Task: estimate the RPA, on RPBE's structures result for the (111) surface of Li2PtGa (F-43m).
Answer: adsorption energy of CO in the RPA -0.65 eV

Q: What does RPA, on RPBE's structures give for a (10-11) slab of Mg<sub>3</sub>Rh<sub>3</sub>In (R-3m)?
A: The adsorption energy of CO in the RPA is -2.03 eV.

Task: estimate the RPA, on RPBE's structures result for a (110) slab of alpha-Rh<sub>2</sub>As (sites: 2).
Answer: adsorption energy of CO in the RPA -1.34 eV

Task: estimate the RPA, on RPBE's structures result for the (100) surface of HfRh3B (Pm-3m).
Answer: adsorption energy of CO in the RPA -1.69 eV

Q: What does RPA, on RPBE's structures give for the (111) surface of HoFeC2 (Amm2)?
A: The adsorption energy of CO in the RPA is -1.99 eV.

Q: What does RPA, on RPBE's structures give for the (110) surface of ThAg2Cd (Fm-3m)?
A: The adsorption energy of CO in the RPA is -1.31 eV.

Task: estimate the RPA, on RPBE's structures result for a (001) slab of La<sub>2</sub>NiRh (Amm2).
Answer: adsorption energy of CO in the RPA -1.45 eV

Q: What does RPA, on RPBE's structures give for a (0001) slab of Tc<sub>3</sub>Ni (P6<sub>3</sub>/mmc)?
A: The adsorption energy of CO in the RPA is -1.41 eV.

Q: What does RPA, on RPBE's structures give for a (101) slab of DyRhH<sub>2</sub> (P4/mmm)?
A: The adsorption energy of CO in the RPA is -1.22 eV.

Q: What does RPA, on RPBE's structures give for a (110) slab of B2 IrGa?
A: The adsorption energy of CO in the RPA is -1.56 eV.

Task: estimate the RPA, on RPBE's structures result for the (112) surface of TiTa2Mo (Immm).
Answer: adsorption energy of CO in the RPA -2.41 eV

Q: What does RPA, on RPBE's structures give for a (001) slab of La<sub>2</sub>NiPt (Amm2)?
A: The adsorption energy of CO in the RPA is -1.57 eV.

Q: What does RPA, on RPBE's structures give for a (001) slab of YNi<sub>4</sub>Si (Cmmm) (sites: 2)?
A: The adsorption energy of CO in the RPA is -1.73 eV.

Q: What does RPA, on RPBE's structures give for a (20-1) slab of Ti<sub>8</sub>C<sub>4</sub>O<sub>3</sub> (C2/m)?
A: The adsorption energy of CO in the RPA is -2.55 eV.

Q: What does the study of adsorption in the RPA (on RPBE's orbitals and r2SCAN+rVV10's structures) give for a (0001) slab of AlGeTe<sub>3</sub> (P-31m) (sites: 1)?
A: The adsorption energy of CO in the RPA is -0.07 eV.

Task: estimate the RPA, on RPBE's structures result for a (010) slab of ZrTiN (Pmmn).
Answer: adsorption energy of CO in the RPA -3.59 eV